## RbLiMnTe2 (I-4m2)
r2SCAN+rVV10 results
average volume per atom: 30 A^3/atom

## InPuCl5 (C2/c)
HSE06 results
computed E$_{g}$: 1.4 eV

## Ni1 Rh6 V1 (I4/mmm, no. 139)
r2SCAN results
shear modulus of elasticity: 141 GPa
E: 360 GPa
Poisson ratio (ν): 0.28
density ρ: 11.4 g cm⁻³
bulk modulus: 270 GPa
elastic anisotropy index Aᵁ: 0.38

## Sc6SbS4 (Cmcm)
r2SCAN results
spectral width of the hyperbolic regime: 0.00 eV
average imaginary part of the interband relative permittivity (800–2500 nm): 38

## Ca7 F1 Nb1 O17 Si4 (Pc, no. 7)
r2SCAN results
mean Bader atomic volume of calcium: 12.0 Å^3
mean Bader atomic volume of niobium: 9.3 Å^3
mean Bader atomic volume of silicon: 2.8 Å^3
mean Bader atomic volume of oxygen: 16.1 Å^3
mean Bader atomic volume of fluorine: 14.8 Å^3

## As2 Ca1 Fe1 Mn1 (I-4m2, no. 119)
r2SCAN results
size of the As NMR quadrupolar coupling C$_{Q}$: 41.5 MHz
highest As NQR frequency: 21.4 MHz

## Mn5 W1 (F-43m, no. 216)
r2SCAN results
plasma frequency ω$_{p}$: 2.54 eV
rms band velocity at the Fermi level: 2.16 ×10⁵ m/s
ρ$_{0}$ × λ: 17.4 ×10⁻¹⁶ Ω m²

## Al2 Cu1 Rh4 Sc1 (P4/mmm, no. 123)
r2SCAN results
unscreened Drude plasma frequency ħω_p: 4.00 eV
minimum principal-axis bare plasma energy ħω_p,min: 3.73 eV
ħω of the lowest plasmon: 17.27 eV
solar absorptance at zero transmittance: 45 %
VLT (10 nm film): 20 %
spectral width of the hyperbolic regime: 0.00 eV

## Al1 Ru2 Sc6 (Immm, no. 71)
r2SCAN results
resistivity–mean free path product along the worst axis: 39.4 ×10⁻¹⁶ Ω m²

## Cs3 Dy1 F6 (C2/m, no. 12)
r2SCAN results
average volume per atom: 24 A^3/atom

## Ac1 K3 Nb2 O8 (P-3m1, no. 164)
r2SCAN results
Nb 4d orbital occupancy per atom: 2.7
Nb 4d-band center vs. VBM (occupied states): -2.43 eV
O 2p orbital occupancy per atom: 4.9
O 2p-band center vs. VBM (occupied states): -1.28 eV

## K2H2Po (C2/c)
r2SCAN+rVV10 results
computed lowest direct energy gap with spin–orbit effects: 2.79 eV

## Au4 Cu1 Sn1 (Pmmm, no. 47)
r2SCAN results
DOS at the Fermi level (SOC included): 0.29 per eV per atom

## As2 Cu1 Ir1 La2 O2 (P-4m2, no. 115)
HSE06 results
computed band gap including spin-orbit coupling: 0.00 eV

## Al1 Nb3 Ta2 (Cmmm, no. 65)
r2SCAN results
real part of the relative permittivity at 633 nm: -7.1
Im(ε) at 633 nm: 27

## Cr2 Mg1 Se6 Sn1 (R3, no. 146)
r2SCAN results
shortest Cr–Se bond length: 2.53 Å
shortest Mg–Se bond length: 2.63 Å
shortest Sn–Se bond length: 2.67 Å